LAK ΔSCF on r2SCAN geometries predicts that a Ga atom (with a share of the trapped electrons; neighbours O at 1.88, 1.90 and 1.91 Å; nearest metal In at 2.68 Å; 1.76 Å from the defect) at an O vacancy (charge 0; the missing O was bonded to 1 In, 2 Ga and 1 Zn; nearest metals Ga at 1.8 Å, In at 1.8 Å, Zn at 2.5 Å, Ga at 2.5 Å and Ga at 3.5 Å) in amorphous indium gallium zinc oxide with an atomic ratio of In:Ga:Zn = 3:2:1 (remark: not checked against measurements; a learned potential made the glass) has a core-level Ga 2p binding-energy shift (relative to its element's mean in the defect-free film) of -0.20 eV.

ωB97X-D3(BJ) gives gaseous MoF5(hmds)⁺ (doublet, cation of: (bis(trimethylsilyl)amido)pentafluoromolybdenum) (remark: the ion is at best metastable) a Mo-F distance (center to ligand) of 1.802 Å, a Mo-N distance of 2.078 Å, a smallest F-Mo-F angle of 89 degrees, a largest F-Mo-F angle of 174 degrees, a smallest F-Mo-N angle of 86 degrees and a largest F-Mo-N angle of 180 degrees.

PBEsol on HSE06 geometries predicts that Mo on Si's site in 4H-SiC (space group P63mc) (4H polytype, charge 0, spin 1, on the quasi-cubic site of Si, about C3v symmetry, nucleus: C with 4 Si at 1.87 to 1.90 Å, 4.76 Å from the atom with the most spin, mean of 6 alike) has an isotropic ¹³C hyperfine coupling a of 1.90 MHz, an axial ¹³C hyperfine coupling b (A∥ = a + 2b) of 0.20 MHz and a net spin on the atom (in its Voronoi cell) of 0.003 electrons.

rev-vdW-DF2 gives the band of the antisymmetric Si-Cl stretch of Cl bonded to Si (2 modes per cell) at the reacting site after the step O-H* + O-Si(SiCl3)Cl2* → (O)2Si(SiCl3)Cl* + HCl (earlier: Si2Cl6 binds at O-H and loses Cl as HCl; SiCl3 = trichlorosilyl) on amorphous InGaZnO4 with 6.9 OH/nm² (1.2 nm² cell) (remark: one small patch, and a learned potential made the glass; the product may have lower forms) a mean length of the stretching bonds of 2.062 Å.

r2SCAN with a full core hole predicts that an O atom (of a hydroxyl; neighbours Zn at 2.02 Å (which has 4 O), Zn at 2.13 Å (5 O), In at 2.24 Å (6 O); H at 0.982 Å; 0.98 Å from the defect) at interstitial H (charge +1; as a hydroxyl; nearest metals Zn at 2.3 Å, In at 2.6 Å, In at 2.6 Å, Zn at 2.6 Å and In at 2.9 Å) in amorphous indium-zinc oxide (2:1 In:Zn) (1 eV broadening, energy scale calibrated to ZnO's measured peak) (remark: not checked against measurements; a learned potential made the glass) has a peak cross-section of the O K-edge absorption (1st of 2 peaks) of 1.42 Mb and a peak cross-section of the O K-edge absorption (2nd of 2 peaks) of 0.91 Mb.

binary-encounter-Bethe (BEB) theory on G0W0 levels//ωB97X-D3(BJ) predicts that gaseous Ru(C6H6)2 (name: bis(benzene)ruthenium) (remark: not checked against measurements) has a peak total electron-impact ionization cross section of 38.3 Å² and an electron energy at the peak of the ionization cross section of 69 eV.

GGA-PBEsol predicts that 2D GeSe (monolayer, SnS prototype) (at -1% biaxial strain, in a form that is relaxed from a start with the two planes slid opposite ways, and the metals close together between the chalcogens, on the polar form's lattice) (remark: not checked against measurements) has an energy relative to the polar form of 104.79 meV per 4-atom cell.

r2SCAN+rVV10 predicts that a gain peak (mostly the antisymmetric deformation of CH3 bonded to N) in the infrared difference spectrum (after less before, reacting groups only, field normal to the surface, 20 cm-1 line width) of the step Hf(NMe2)4 → Hf(NMe2)3* + NMe2* on AlN(10-10), clean surface (0.9 nm² cell) (remark: not checked against measurements; the product may have lower forms) has an infrared intensity gained (per cell, as that of one line of the same height) of 12 km/mol.

r2SCAN+rVV10 gives the reaction In-O-H* + TiCl4 → In-O-TiCl3* + HCl (next cycle's ligand exchange; following O-H* + InMe3 → O-InMe2* + CH4 and then O-InMe2* + H2O → O-InMe(OH)* + CH4 and then O-InMe(OH)* + H2O → O-In(OH)2* + CH4; the grafted In is bonded to one O and one OH of the surface) on α-cristobalite SiO2(101) with 4.9 single silanols per nm² (1.63 nm² cell) (remark: not checked against measurements; other bonds change too; the starting surface has a lower form) a reaction energy (from the separated reactants to the separated products) of -0.46 eV, a reaction energy (from the separated reactants to the adsorbed products, before desorption) of -0.79 eV and a desorption energy of the gaseous product of 0.33 eV.

ωB97M-V/SMD//B3LYP-D4 gives Sc–O bond cleavage in Sc(OH)2(H2O)-OSc(OH)2(H2O) (a cluster model of Sc2O3) by HF together with H3O⁺ in aqueous solution (3 further explicit waters, etchant at 1 mol/L, its parts already together, an alternative to the lowest path found, a path on which the metal first binds the new group) (remark: this method missed its lab check; the metal has fewer neighbors than in many solids, so may react far more easily than its film; the metal may hold too few waters; ωB97M-V's barriers on metals are below measured ones; forms with a further bridge, which can be much lower, were left out) a Gibbs energy barrier at 25 °C (largest rise from the reactants or any minimum reached first) of 55.1 kJ/mol.

r²SCAN predicts that an O atom (neighbours Ga at 1.81 Å (which has 4 O), Zn at 1.88 Å (4 O), Zn at 2.05 Å (4 O); 2.63 Å from the defect) at an O vacancy (charge +2; the missing O was bonded to 2 In and 1 Ga; nearest metals In at 2.3 Å, Ga at 2.7 Å, In at 2.8 Å, Ga at 3.1 Å and Ga at 3.3 Å) in amorphous In-Ga-Zn oxide (In:Ga:Zn = 1:4:1) (remark: not checked against measurements; a learned potential made the glass; without the cell's charged background, about 0.2 eV higher per unit of positive charge; with the core hole its sign may differ) has an initial-state O 1s binding-energy shift (relative to its element's mean in the defect-free film) of -0.43 eV and an initial-state O 1s binding-energy shift (relative to the same atom without the defect) of -0.61 eV.

HSE06 on r2SCAN+rVV10 geometries predicts that 2H-MoSe2 (P63/mmc) with Hf on 4.17% of the Mo sites (6.7×10²⁰ cm⁻³) (bulk layered crystal, periodic array of neutral dopants, at the undoped r2SCAN+rVV10 lattice, no spin-orbit coupling) (remark: not checked against measurements; its carriers are neither clearly free nor bound) has a shift on doping of the lowest level into which the conduction band edge splits of -0.016 eV, a spectral weight of the lowest level into which the conduction band edge splits of 40 %, a shift on doping of the second-lowest level into which the conduction band edge splits of 0.058 eV, a spectral weight of the second-lowest level into which the conduction band edge splits of 32 %, a shift on doping of the third-lowest level into which the conduction band edge splits of 0.106 eV and a spectral weight of the third-lowest level into which the conduction band edge splits of 17 %.